CoHf(BO3)2 (R-3), double counting: following, kelvin: 600 | PBEsol+DMFT at 600 K, paramagnetic | Eg (DMFT, paramagnetic): 4.7 eV | maximum persistent local magnetic moment along one axis in the paramagnetic state (DMFT): 2.9 μB | largest equal-time local moment ⟨m_z²⟩^(1/2) from dynamical mean-field theory (DMFT): 2.91 μB
Cr2SeCl8 (C2/m, no. 12), double counting: following, kelvin: 600 | PBEsol+DMFT at 600 K, paramagnetic | Eg (DMFT, paramagnetic): 1.6 eV | maximum persistent local magnetic moment along one axis in the paramagnetic state (DMFT): 3.0 μB | largest equal-time local moment ⟨m_z²⟩^(1/2) from dynamical mean-field theory (DMFT): 3.22 μB
MnAl2O4 spinel (Fd-3m), double counting: following, kelvin: 600 | PBEsol+DMFT at 600 K, paramagnetic | Eg (DMFT, paramagnetic): 5.0 eV | maximum persistent local magnetic moment along one axis in the paramagnetic state (DMFT): 4.8 μB | largest equal-time local moment ⟨m_z²⟩^(1/2) from dynamical mean-field theory (DMFT): 4.85 μB
BeMnSiO4 (Pc), double counting: following, kelvin: 600 | PBEsol+DMFT at 600 K, paramagnetic | Eg (DMFT, paramagnetic): 5.5 eV | maximum persistent local magnetic moment along one axis in the paramagnetic state (DMFT): 4.9 μB | largest equal-time local moment ⟨m_z²⟩^(1/2) from dynamical mean-field theory (DMFT): 4.88 μB
CoF2 (P42/mnm), double counting: following, kelvin: 600 | PBEsol+DMFT at 600 K, paramagnetic | Eg (DMFT, paramagnetic): 6.3 eV | maximum persistent local magnetic moment along one axis in the paramagnetic state (DMFT): 2.9 μB | largest equal-time local moment ⟨m_z²⟩^(1/2) from dynamical mean-field theory (DMFT): 2.95 μB
Ba2NiRhO6 (Fm-3m), double counting: following, kelvin: 600 | PBEsol+DMFT at 600 K, paramagnetic | Eg (DMFT, paramagnetic): 0.6 eV | maximum persistent local magnetic moment along one axis in the paramagnetic state (DMFT): 2.2 μB | largest equal-time local moment ⟨m_z²⟩^(1/2) from dynamical mean-field theory (DMFT): 2.56 μB
ThV2O6 (C2/m, no. 12), double counting: following, kelvin: 600 | PBEsol+DMFT at 600 K, paramagnetic | Eg (DMFT, paramagnetic): 0.0 eV | m*/m_band (DMFT): 6.1 | Sommerfeld coefficient γ per formula unit from DMFT: 67.6 mJ/(mol K²) | maximum persistent local magnetic moment along one axis in the paramagnetic state (DMFT): 1.0 μB | largest equal-time local moment ⟨m_z²⟩^(1/2) from dynamical mean-field theory (DMFT): 1.54 μB
Na2FeSe2 (Ibam, no. 72), double counting: following, kelvin: 600 | PBEsol+DMFT at 600 K, paramagnetic | Eg (DMFT, paramagnetic): 1.4 eV | maximum persistent local magnetic moment along one axis in the paramagnetic state (DMFT): 3.8 μB | largest equal-time local moment ⟨m_z²⟩^(1/2) from dynamical mean-field theory (DMFT): 3.79 μB
Ba2CaMn2Bi2O2 (I4/mmm, no. 139), double counting: following, kelvin: 600 | PBEsol+DMFT at 600 K, paramagnetic | Eg (DMFT, paramagnetic): 0.9 eV | maximum persistent local magnetic moment along one axis in the paramagnetic state (DMFT): 4.7 μB | largest equal-time local moment ⟨m_z²⟩^(1/2) from dynamical mean-field theory (DMFT): 4.76 μB
AlCrO3 (R3c, no. 161), double counting: following, kelvin: 600 | PBEsol+DMFT at 600 K, paramagnetic | Eg (DMFT, paramagnetic): 3.2 eV | maximum persistent local magnetic moment along one axis in the paramagnetic state (DMFT): 2.9 μB | largest equal-time local moment ⟨m_z²⟩^(1/2) from dynamical mean-field theory (DMFT): 3.08 μB
Na2NiGaO4 (P-1, no. 2), double counting: following, kelvin: 600 | PBEsol+DMFT at 600 K, paramagnetic | Eg (DMFT, paramagnetic): 0.3 eV | maximum persistent local magnetic moment along one axis in the paramagnetic state (DMFT): 1.0 μB | largest equal-time local moment ⟨m_z²⟩^(1/2) from dynamical mean-field theory (DMFT): 1.35 μB
chromium dichloride (CrCl2) (P4/mbm, no. 127), double counting: following, kelvin: 600 | PBEsol+DMFT at 600 K, paramagnetic | Eg (DMFT, paramagnetic): 1.7 eV | maximum persistent local magnetic moment along one axis in the paramagnetic state (DMFT): 4.0 μB | largest equal-time local moment ⟨m_z²⟩^(1/2) from dynamical mean-field theory (DMFT): 4.03 μB
zinc thiochromite (ZnCr2S4) (Imma, no. 74), double counting: following, kelvin: 600 | PBEsol+DMFT at 600 K, paramagnetic | Eg (DMFT, paramagnetic): 0.6 eV | maximum persistent local magnetic moment along one axis in the paramagnetic state (DMFT): 3.1 μB | largest equal-time local moment ⟨m_z²⟩^(1/2) from dynamical mean-field theory (DMFT): 3.32 μB
iron dichloride (FeCl2) (C2/m, no. 12), double counting: following, kelvin: 600 | PBEsol+DMFT at 600 K, paramagnetic | Eg (DMFT, paramagnetic): 3.9 eV | maximum persistent local magnetic moment along one axis in the paramagnetic state (DMFT): 3.9 μB | largest equal-time local moment ⟨m_z²⟩^(1/2) from dynamical mean-field theory (DMFT): 3.89 μB
Sr4NiTaO8 (Cmmm), double counting: following, kelvin: 600 | PBEsol+DMFT at 600 K, paramagnetic | Eg (DMFT, paramagnetic): 0.3 eV | maximum persistent local magnetic moment along one axis in the paramagnetic state (DMFT): 1.0 μB
Ca2RuO3Cl (Pc, no. 7), double counting: following, kelvin: 600 | PBEsol+DMFT at 600 K, paramagnetic | Eg (DMFT, paramagnetic): 0.0 eV | m*/m_band (DMFT): 2.6 | Sommerfeld coefficient γ per formula unit from DMFT: 42.1 mJ/(mol K²) | maximum persistent local magnetic moment along one axis in the paramagnetic state (DMFT): 0.7 μB | largest equal-time local moment ⟨m_z²⟩^(1/2) from dynamical mean-field theory (DMFT): 1.38 μB
MnHAsO3 (P21, no. 4), double counting: following, kelvin: 600 | PBEsol+DMFT at 600 K, paramagnetic | Eg (DMFT, paramagnetic): 4.6 eV | maximum persistent local magnetic moment along one axis in the paramagnetic state (DMFT): 4.8 μB | largest equal-time local moment ⟨m_z²⟩^(1/2) from dynamical mean-field theory (DMFT): 4.86 μB
Sr2NiRhO6 (Fm-3m, no. 225), double counting: following, kelvin: 600 | PBEsol+DMFT at 600 K, paramagnetic | Eg (DMFT, paramagnetic): 0.5 eV | maximum persistent local magnetic moment along one axis in the paramagnetic state (DMFT): 2.3 μB | largest equal-time local moment ⟨m_z²⟩^(1/2) from dynamical mean-field theory (DMFT): 2.61 μB
thallium cobalt trichloride (TlCoCl3) (P63/mmc, no. 194), double counting: following, kelvin: 600 | PBEsol+DMFT at 600 K, paramagnetic | Eg (DMFT, paramagnetic): 3.4 eV | maximum persistent local magnetic moment along one axis in the paramagnetic state (DMFT): 2.9 μB | largest equal-time local moment ⟨m_z²⟩^(1/2) from dynamical mean-field theory (DMFT): 2.88 μB
Tl2FeSe2 (C2/m, no. 12), double counting: following, kelvin: 600 | PBEsol+DMFT at 600 K, paramagnetic | Eg (DMFT, paramagnetic): 0.0 eV | maximum persistent local magnetic moment along one axis in the paramagnetic state (DMFT): 3.7 μB | largest equal-time local moment ⟨m_z²⟩^(1/2) from dynamical mean-field theory (DMFT): 3.80 μB
Mn3O5 (P-1, no. 2) | PBEsol+DMFT at 600 K, paramagnetic (remark: probably too wide) | Eg (DMFT, paramagnetic): 2.3 eV
Li2FeO3 (C2/c, no. 15), double counting: following, kelvin: 600 | PBEsol+DMFT at 600 K, paramagnetic | Eg (DMFT, paramagnetic): 0.0 eV | maximum persistent local magnetic moment along one axis in the paramagnetic state (DMFT): 3.8 μB | largest equal-time local moment ⟨m_z²⟩^(1/2) from dynamical mean-field theory (DMFT): 3.97 μB
Mn2B6O11 (P4bm, no. 100), double counting: following, kelvin: 600 | PBEsol+DMFT at 600 K, paramagnetic | Eg (DMFT, paramagnetic): 6.6 eV | maximum persistent local magnetic moment along one axis in the paramagnetic state (DMFT): 4.9 μB | largest equal-time local moment ⟨m_z²⟩^(1/2) from dynamical mean-field theory (DMFT): 4.89 μB
MnTcO3 (P-1, no. 2), double counting: following, kelvin: 600 | PBEsol+DMFT at 600 K, paramagnetic | Eg (DMFT, paramagnetic): 0.5 eV | maximum persistent local magnetic moment along one axis in the paramagnetic state (DMFT): 4.8 μB | largest equal-time local moment ⟨m_z²⟩^(1/2) from dynamical mean-field theory (DMFT): 4.81 μB
spinel calcium chromite, double counting: following, kelvin: 600 | PBEsol+DMFT at 600 K, paramagnetic | Eg (DMFT, paramagnetic): 3.0 eV | maximum persistent local magnetic moment along one axis in the paramagnetic state (DMFT): 2.9 μB | largest equal-time local moment ⟨m_z²⟩^(1/2) from dynamical mean-field theory (DMFT): 3.08 μB
BeCoO2 (I-42d, no. 122), double counting: following, kelvin: 600 | PBEsol+DMFT at 600 K, paramagnetic | Eg (DMFT, paramagnetic): 4.0 eV | maximum persistent local magnetic moment along one axis in the paramagnetic state (DMFT): 2.8 μB | largest equal-time local moment ⟨m_z²⟩^(1/2) from dynamical mean-field theory (DMFT): 2.87 μB
MnTiBr5 (C2221, no. 20), double counting: following, kelvin: 600 | PBEsol+DMFT at 600 K, paramagnetic | Eg (DMFT, paramagnetic): 0.5 eV | maximum persistent local magnetic moment along one axis in the paramagnetic state (DMFT): 4.8 μB
Sr2CrTaO6 (Fm-3m), double counting: following, kelvin: 600 | PBEsol+DMFT at 600 K, paramagnetic | Eg (DMFT, paramagnetic): 2.6 eV | maximum persistent local magnetic moment along one axis in the paramagnetic state (DMFT): 2.9 μB | largest equal-time local moment ⟨m_z²⟩^(1/2) from dynamical mean-field theory (DMFT): 3.04 μB
LiNiFe4O8 (C2/m, no. 12), double counting: following, kelvin: 600 | PBEsol+DMFT at 600 K, paramagnetic | Eg (DMFT, paramagnetic): 0.0 eV | maximum persistent local magnetic moment along one axis in the paramagnetic state (DMFT): 4.6 μB | largest equal-time local moment ⟨m_z²⟩^(1/2) from dynamical mean-field theory (DMFT): 4.65 μB
BeMnO2 (Pna21, no. 33), double counting: following, kelvin: 600 | PBEsol+DMFT at 600 K, paramagnetic | Eg (DMFT, paramagnetic): 4.3 eV | maximum persistent local magnetic moment along one axis in the paramagnetic state (DMFT): 4.8 μB | largest equal-time local moment ⟨m_z²⟩^(1/2) from dynamical mean-field theory (DMFT): 4.83 μB
alpha-manganese monoselenide (Fm-3m, no. 225), double counting: following, kelvin: 600 | PBEsol+DMFT at 600 K, paramagnetic | Eg (DMFT, paramagnetic): 2.0 eV | maximum persistent local magnetic moment along one axis in the paramagnetic state (DMFT): 4.8 μB | largest equal-time local moment ⟨m_z²⟩^(1/2) from dynamical mean-field theory (DMFT): 4.81 μB; vs experiment: MnSe (NaCl type, Fm-3m): band gap 2.5 eV
Ca2FeO4 (P21/c, no. 14), double counting: following, kelvin: 600 | PBEsol+DMFT at 600 K, paramagnetic | Eg (DMFT, paramagnetic): 1.6 eV | maximum persistent local magnetic moment along one axis in the paramagnetic state (DMFT): 3.9 μB | largest equal-time local moment ⟨m_z²⟩^(1/2) from dynamical mean-field theory (DMFT): 4.00 μB